- gaseous FeI2(CO)2, name: dicarbonyldiiodoiron: CCSD(T)//ωB97X-D3(BJ) (remark: not checked against measurements; a ground state's spin is unsure) adiabatic electron affinity 2.93 eV
- Si vacancy near the interface of a HfO2/SiO2 stack on Si(110), 6.5 Å into the Si from interface 1, the upper (110) face of Si against SiO2, at a site bonded to 4 Si: HISS (remark: one site in one model; one charge is only metastable; a nearby site is lower; a lower state of another sort isn't counted; the same calculation in HSE06 missed its lab check) transition level above valence band of Si (+2/+1) -0.12 eV
- near-interfacial V_Si center in a Si2N2O-on-Si(001) stack, 5.2 Å into the Si from interface 1, at a site bonded to 4 Si: HSE06 hybrid DFT (remark: one site in one model; this method missed its lab check) isotropic Si-29 hyperfine coupling of the atom with the most spin (charge state +1) -199.7 MHz
- Al3Sc [Pm-3m], randomly placed Mg atoms on Al sites, 12.0 per 100 lattice sites, or 16% of the Al sites: r²SCAN on PBEsol geometries density of states at the Fermi level 0.33 states/(eV atom)